Calculated properties

Within RPBE on r²SCAN+rVV10 geometries, one Al atom on free-standing monolayer 1H-MoS2 with two S vacancies, one in each face and as close as they can be, at 6% biaxial tension (remark: not checked against measurements; leaving the opening costs more) is found to have a barrier to cross the sheet from its landing position of 1.06 eV and a penetration barrier through the sheet from the most stable site of 1.14 eV.
The reaction SiH2(NEt2)2 → SiH(NEt2)2* + H* (SiH2(NEt2)2 = bis(diethylamino)silane) at a full inhibitor layer of aniline (bound by aniline → C6H6N* + ½ H2; 2.6 per nm²) on bare Mo(110) (1.54 nm² cell) was studied in r²SCAN+rVV10 (remark: not checked against measurements), where its TS energy relative to separated reactants equals 0.99 eV and its activation barrier from the adsorbed state equals 1.77 eV.
Within ωB97X-D3(BJ), gaseous CH3CF3⁺ (doublet, cation of: 1,1,1-trifluoroethane) is found to have a Hirshfeld partial charge on the CH3 unit of 0.44 e, a charge from Hirshfeld population analysis on the C atom with no H attached of 0.37 e, a Hirshfeld charge per F atom of 0.06 e, a Hirshfeld spin population on the CH3 group of 0.49, a spin population from Hirshfeld analysis on the carbon atom carrying no hydrogen of 0.21 and a Hirshfeld spin population per F atom of 0.10.
The reaction Ti* + 4 F* + 2 Sn(acac)2(g) → Ti vacancy + TiF2(acac)2(g) + 2 SnF(acac)(g) at a top Ti atom (originally bonded to 4 O and 2 F) on fluorinated anatase TiO2(101), with 10.3 F per nm² (1.16 nm² cell) was studied in RPBE//r²SCAN+rVV10 (remark: r2SCAN+rVV10 missed its lab check on which materials etch), where its ΔE_rxn per atom removed (overall reaction) equals 0.75 eV.
Within LDA, wurtzite GaN with Mg on 16.7% of the cation sites and Ta on 8.33% of the cation sites (stress-free, one quasi-random Ga36Mg8Ta4N48 cell) (remark: not checked against measurements) is found to have an open-circuit longitudinal sound velocity along the c axis of 7.25 km/s.
The reaction Si-H* + MoOCl4 → Si-(MoOCl4·H)* on fully H-covered 4H-SiC(0001) with one adatom on each top Si site (0.98 nm² supercell) was studied in rev-vdW-DF2//r²SCAN+rVV10 (remark: r2SCAN+rVV10 missed its lab check on barriers; on the hexagonally stacked one of this polytype's two terraces), where its TS energy relative to separated reactants equals 1.16 eV.
Within PBEsol on r²SCAN geometries, Na on Ru's site in amorphous Ru50Ta50 (mean over sites) (remark: not checked against measurements; a learned potential made the glass; only 1 site gave a value; sites were chosen for an easy hop of the host's atom) is found to have a defect-pair binding energy with a neighbouring V_Ru (positive: attractive, negative: repulsive) of 0.33 eV and a migration barrier into a neighboring Ru vacancy of 0.13 eV.
Within r2SCAN, an O atom (bonded to 3 Ga at 1.87 to 1.94 Å) in low-density a-InGaZnO4 (ρ = 5.24 g/cm³) (non-defective cell, melt-quench realization 7) (remark: such values missed their lab check; a learned potential made the glass) is found to have a ¹⁷O QCC (C_Q) of 4.57 MHz and an EFG tensor asymmetry of 0.22.
Within r²SCAN+rVV10, the reaction O-H* + MoO2Cl2 → O-MoO2Cl* + HCl at a full inhibitor layer of bis(dimethylamino)dimethylsilane (bound by SiMe2(NMe2)2 + H* → SiC4H12N* + C2H7N; 2.1 per nm²) on amorphous SiO2 with 4.1 OH per nm² (1.45 nm² cell) (remark: one patch of a glass that a learned potential made; the slab has a lower form) is found to have a q_Bader of the reacting O atom at the transition state of -1.42 e, a q_Bader of the reacting H atom at the transition state of 0.49 e, a q_Bader of the reacting Mo atom at the transition state of 2.57 e and a q_Bader of the reacting Cl atom at the transition state of -0.55 e.
CCH2CH2CH(O)CHC* + O* -> CCH2CHCH(O)CHC* + OH* on Ru (0001) was studied in harmonic transition-state theory on optB88-vdW//rev-vdW-DF2 (remark: the same calculation in rev-vdW-DF2 missed its lab check on barriers), where its log10(kf/s⁻¹) at 200 °C, per site at unit coverages equals -9.2, its log10(kf/s⁻¹) at 300 °C, per site at unit coverages equals -5.2, its log10(kf/s⁻¹) at 400 °C, per site at unit coverages equals -2.4 and its log₁₀(k_−1/s⁻¹), reverse step, per site with θ = 1 for each reacting adsorbate, T = 300 °C equals 3.7.
the gas-phase reaction Zr(N(CH3)2)4 + SiH(NH2)3 → ZrH(N(CH3)2)3 + Si(NH2)3(N(CH3)2) (second reactant: a molecular model of a hydride on nitride; surface modeled: silicon nitride) was studied in transition-state theory with Eckart tunneling on r²SCAN-D4//ωB97X-D3(BJ) (remark: not checked against measurements; another of the model's groups binds in the highest saddle, which may lie too low; overstated, as the saddle lies below the reactants), where its common logarithm of the high-pressure limiting rate coefficient in cm³ molecule⁻¹ s⁻¹ at 100 °C equals -14.4, its common logarithm of the high-pressure limiting rate coefficient in cm³ molecule⁻¹ s⁻¹ at 200 °C equals -14.9, its common logarithm of the high-pressure limiting rate coefficient in cm³ molecule⁻¹ s⁻¹ at 300 °C equals -15.3 and its common logarithm of the high-pressure limiting rate coefficient in cm³ molecule⁻¹ s⁻¹ at 400 °C equals -15.6.
Within LAK, LiCaSn (P-6m2) (DFT-r2SCAN optimised crystal structure) is found to have a Sharvin conductance per unit area through the (0001) plane of 0.181 ×10¹⁵ S/m², a Sharvin conductance per unit area through the (10-10) plane of 0.222 ×10¹⁵ S/m², a Sharvin conductance per unit area through the (11-20) plane of 0.227 ×10¹⁵ S/m² and a Sharvin conductance per unit area through the (10-11) plane of 0.223 ×10¹⁵ S/m².
An isolated [100] wire in vacuum, 0.47 nm in diameter, of TiSi2 (Fddd) (a shortest and c longest, Ti2Si4 per period, 6 atoms in total) was studied in RPBE on rescaled r²SCAN geometries (remark: partly reconstructed from the ideal cut; another spin state competes), where its DOS at EF equals 0.455 states/(eV atom).
One impact of a neutral 50 eV Ne atom on clean m-HfO2(-111) (incident along the normal, aimed at a point 0.1 Å from the highest Hf atom, on a line that passes 1.69 Å from O at the top and 0.10 Å from Hf 0.9 Å below the top, slab at 0 K, depths below the host's highest atom, negative above it) was studied in r²SCAN molecular dynamics (remark: the pseudopotentials make the closest collision's repulsion too high; one trajectory, not a mean), where its ΔE_pot at 19 fs equals 3.25 eV, its ΔE_pot at 22.8 fs equals 1.72 eV, its ΔE_pot at 26.5 fs equals 2.71 eV, its ΔE_pot at 30.2 fs equals 3.66 eV, its ΔE_pot at 72.2 fs equals 10.46 eV and its ΔE_pot at 113.2 fs equals 12.42 eV.
An O atom (bonded to 1 Ga and 2 Zn; to 1 Ga and 3 Zn without the defect; 2.36 Å from the defect) at an O vacancy holding one H (charge -1; as H on metal; the missing O was bonded to 1 Ga and 3 Zn; nearest metals Ga at 1.7 Å, Zn at 2.0 Å, Zn at 2.7 Å, Zn at 3.1 Å and Zn at 3.2 Å) in amorphous phase of In-Ga-Zn-O with 1:3:6 cation stoichiometry was studied in HSE06 on r²SCAN geometries (remark: such values missed their lab check; a learned potential made the glass; it may ionize in a larger cell; metals trap two of the electrons, and in HSE06 such forms are almost never as stable as charge +1), where its ¹⁷O QCC (C_Q) equals 5.16 MHz.
Hf(N(CH3)2)N adsorbed on Hf/N-terminated HfN(100) was studied in r²SCAN+rVV10//rev-vdW-DF2 (remark: the same calculation in rev-vdW-DF2 missed its lab check; the program warned about an electronic state), where its ΔE_form (ref. Hf(s), CH4(g), NH3(g), H2(g)) equals 0.29 eV.